DFT results

Ga_Cd in ordered Mg0.2Cd0.2Zn0.6O (R3m, rhombohedral) (1 in 4) was studied in PET-MAD-S 1.6 (machine-learned potential), where its energy of substitution equals -2.18 eV.
Within PET-MAD-S 1.6 (machine-learned potential), Ga substituting for Si (site 1 of 2) in Sr3LaSi8 (R32) (1 in 16) is found to have an energy of substitution of -0.32 eV.
Sc substituting for Ta (site 1 of 3) in TiTa3C3 (R3m) (1 in 12) was studied in LDA, where its energy of substitution equals -0.27 eV.
Within PBEsol, Ga_Sn in ordered Sn0.5Si0.5O2 (Cmmm, orthorhombic) (1 in 4) is found to have an energy of substitution of 0.61 eV.
Within PBEsol, Si_Ga (site 2 of 5) in Al1 Ga5 N6 (Cm, monoclinic) (1 in 20) (remark: doubtful: it includes the strain energy of another functional's geometry) is found to have an energy of substitution of -0.03 eV.
Within LAK, P_Ge in ordered Si0.875Ge0.125 (P-43m, cubic) (1 in 4) is found to have an energy of substitution of 0.44 eV.
Within PBEsol, Si_As (site 2 of 3) in Al1 As6 Ga2 In3 (P-4m2, tetragonal) (1 in 12) is found to have an energy of substitution of 1.34 eV.
Within r²SCAN, B_Ge (6-fold site) in ordered Ge1.5Si1.5N4 (Imm2, orthorhombic) (1 in 6) is found to have an energy of substitution of 1.31 eV.
Pb_Al (site 2 of 3) in Al6 Ga1 (R-3m, rhombohedral) (1 in 24) was studied in PET-OMat-S (machine-learned potential), where its energy of substitution equals 1.48 eV.
Within SevenNet-l3i5 (machine-learned potential), Cu_Ta in C15 Be2Ta (1 in 8) is found to have an energy of substitution of -0.07 eV.
Within r2SCAN+rVV10, Se_Te in TaTe2 (tantalum ditelluride) (P6_3/mmc, hexagonal) (1 in 16) (remark: doubtful: it includes the strain energy of another functional's geometry) is found to have an energy of substitution of -0.95 eV.
Within LDA, Si_N (next to 4 In, 1 Sc and 1 Y) in In1 N3 Sc1 Y1 (I4mm, tetragonal) (1 in 15) (remark: doubtful: it includes the strain energy of another functional's geometry) is found to have an energy of substitution of 4.75 eV.